Simulation summary

compound	symmetry	theory	remark	transverse speed of sound in a polycrystal [km/s]	elastic Debye temperature [K]
AlGaInSb$_3$	No. 25	GGA-PBEsol	-	2.250	238.3
WSnCu$_6$Se$_4$S$_4$	No. 44	PET-MAD-S 1.6 (machine-learned potential)	-	2.007	242.6
Zn2SO	Pm	N12	-	2.824	381.3
MoTa$_8$W$_3$	No. 71	EAM (force field)	-	2.261	292.6
HgCu$_2$SiSe$_3$S	No. 8	PET-MAD-S 1.6 (machine-learned potential)	-	2.066	247.2
Ru$_4$VTi$_3$	No. 229	GGA-PBEsol	-	3.551	491.7
PdNiCo$_2$Zr$_8$	No. 89	PET-OMat-S (machine-learned potential)	-	1.581	200.6
Fe$_2$Nb$_5$Ta	No. 139	r²SCAN	-	2.424	319.4
Na$_7$KSe$_4$	No. 215	GGA-PBEsol	-	2.175	239.5
ZnMg$_4$O$_5$	No. 71	GGA-PBEsol	-	5.123	799.5
ZrGe	No. 63	GGA-PBEsol	-	3.163	397.5
Mg$_4$Co$_2$Fe	No. 139	r²SCAN	doubtful: it relaxed to a cell whose proportions differ from the given one's by over 8%	3.240	414.8
GaAu$_2$Sr	No. 166	vdW-DF2	doubtful: it relaxed to a cell whose proportions differ from the given one's by over 8%	1.294	143.7
Bi$_2$AuAgO$_4$	No. 12	SevenNet-0 (machine-learned potential)	-	1.127	142.9
Al$_2$TeSe$_4$	No. 87	GGA-PBEsol	-	2.164	241.7
Ga6AlAsSb6	Imm2	GGA-PBEsol	-	2.457	268.5
Ga$_3$La$_2$Eu	No. 123	r²SCAN	-	2.038	226.0
IrLiCs$_2$Cl$_6$	No. 225	HSE12s	-	1.429	160.8
AlIn3O4F4	P3m1	HSE	-	2.814	388.3
AgKCsSb	No. 40	PET-OMat-S+D3(BJ) (machine-learned potential)	-	1.395	138.4
In$_2$NaKI$_2$Br$_2$	No. 10	GGA-PBEsol	-	1.298	130.9
CoPt$_2$Mo	No. 123	GGA-PBEsol	-	2.994	412.4
PtSr$_2$P	No. 38	HSE	-	2.029	225.8
NiCo$_3$Fe$_2$	No. 99	GGA-PBEsol	-	3.023	459.1